Simulation summary

Formula	System	Functional	Remark	Result
6-layer WSe2 with AbA BcB CaC AbA CaC BcB stacking	anion positions in capital letters, lowest atomic plane first	DFT (LDA)	not checked against measurements	out-of-plane distance between the interfacial atomic planes of layers 1 and 2 from the bottom 3.077 Å; out-of-plane distance between the interfacial atomic planes of layers 2 and 3 from the bottom 3.086 Å; out-of-plane distance between the interfacial atomic planes of layers 3 and 4 from the bottom 3.088 Å; out-of-plane distance between the interfacial atomic planes of layers 4 and 5 from the bottom 3.086 Å; out-of-plane distance between the interfacial atomic planes of layers 5 and 6 from the bottom 3.077 Å
3-layer stack of α-In2Se3-type Ga2Se3 (fourfold side down) in AbBcA BaAcB AbBcA stacking	anion positions in capital letters, lowest atomic plane first	r²SCAN+rVV10	rough, as the gap is nearly or fully closed	out-of-plane distance between the interfacial atomic planes of layers 1 and 2 from the bottom 3.262 Å; out-of-plane distance between the interfacial atomic planes of layers 2 and 3 from the bottom 3.257 Å
GaS multilayer (N = 4) with stacking sequence (AbbA)(BaaB)(AbbA)(BaaB)	anion positions in capital letters, lowest atomic plane first	optB86b-vdW	not checked against measurements	out-of-plane distance between the interfacial atomic planes of layers 1 and 2 from the bottom 3.151 Å; out-of-plane distance between the interfacial atomic planes of layers 2 and 3 from the bottom 3.145 Å; out-of-plane distance between the interfacial atomic planes of layers 3 and 4 from the bottom 3.151 Å
6-layer MoS2 with the layer registry AbA/BcB/AbA/CaC/AbA/BcB	anion positions in capital letters, lowest atomic plane first	rev-vdW-DF2	not checked against measurements	out-of-plane distance between the interfacial atomic planes of layers 1 and 2 from the bottom 3.016 Å; out-of-plane distance between the interfacial atomic planes of layers 2 and 3 from the bottom 3.014 Å; out-of-plane distance between the interfacial atomic planes of layers 3 and 4 from the bottom 3.015 Å; out-of-plane distance between the interfacial atomic planes of layers 4 and 5 from the bottom 3.015 Å; out-of-plane distance between the interfacial atomic planes of layers 5 and 6 from the bottom 3.016 Å